crystal  symmetry  case  method  remark  surface energy [J/m2]  experimental value
white tin (Sn)  -  (110) surface, 10.5-Å-thick slab  PBE  -  0.5  Sn (I41/amd): mean surface energy 0.68 J/m² (polycrystal)
InGaAlAs3  P3m1  (11-20) surface, 8.3 Å film  SevenNet-l3i5 (machine-learned potential)  -  0.5  -
monoclinic HfO2  P2_1/c, No. 14  (010) surface, 7.8-Å-thick slab  r2SCAN  doubtful: it includes the strain energy of another functional's geometry  2.8  -
Zn2SiO4  Pbam, No. 55  (010) surface, 9.4-Å-thick slab  rigid-ion Morse (force field)  -  1.6  -
Pt3S2Se4  C2/m, No. 12  (010) surface, 16.7-Å-thick slab  PBEsol  -  1.2  -
ordered In0.5Ga0.5P0.5Sb0.5  P3m1, No. 156  (11-20) surface, 8.4-Å-thick slab  LDA  doubtful: it includes the strain energy of another functional's geometry  0.6  -
cubic Ag2O  Pn-3m  (111) surface, 10.9 Å film  PBEsol  -  0.6  -
ordered GaP0.5As0.5  Pmn2_1, No. 31  (100) surface, 7.9-Å-thick slab  revPBE+D3(BJ)  -  0.9  -
Sn2PbSe3  P-3m1, No. 164  (11-20) surface, 4.2-Å-thick slab  PBEsol  -  0.3  -
Mg2PBr  R3m, No. 160  (11-20) surface, 16.9-Å-thick slab  PBE  -  0.3  -
AlInCdO4  R3m, No. 160  (11-20) surface, 5.0-Å-thick slab  PBE  -  0.9  -
PbTaS2  P6_3/mmc, No. 194  (11-20) surface, 8.2-Å-thick slab  MACE-MPA-0 (machine-learned potential)  -  1.0  -
pyrite-type IrO2  -  (001) surface, 9.7-Å-thick slab  PBEsol  -  2.0  -
Al3Cu  R-3m, No. 166  (010) surface, 7.0-Å-thick slab  EAM (force field)  -  1.2  -
FeB-type HfSi  Pnma  (100) surface, 17.1 Å film  rVV10  doubtful: it includes the strain energy of another functional's geometry  2.6  -
B20 NiSi  P213  (001) surface, 4.5 Å film  LDA  doubtful: it includes the strain energy of another functional's geometry  1.5  -
GaN  -  (10-10) surface, 5.5-Å-thick slab  PBE  doubtful: it includes the strain energy of another functional's geometry  1.7  -
ordered Zr0.5Ti0.5GeSi  C2, No. 5  (100) surface, 6.6-Å-thick slab  r2SCAN  -  1.6  -
AlGa2P2As  P3m1, No. 156  (11-20) surface, 9.8-Å-thick slab  PBEsol  -  0.8  -
Al3Lu  P6_3/mmc, No. 194  (0001) surface, 9.2-Å-thick slab  r²SCAN+D4  doubtful: it includes the strain energy of another functional's geometry  1.5  -
AlGaO3  R-3, No. 148  (11-20) surface, 4.9-Å-thick slab  PBE+D3(BJ)  doubtful: it includes the strain energy of another functional's geometry  1.9  -
MnNa2N2  P-3m1, No. 164  (11-20) surface, 7.4-Å-thick slab  PET-OMat-S (machine-learned potential)  -  -0.1  -
cubic ZrCs2I6  -  (111) surface, 20.0-Å-thick slab  MACE-MPA-0 (machine-learned potential)  -  0.0  -
MgCaC2N4  C2/m, No. 12  (010) surface, 5.2-Å-thick slab  PBEsol  -  0.7  -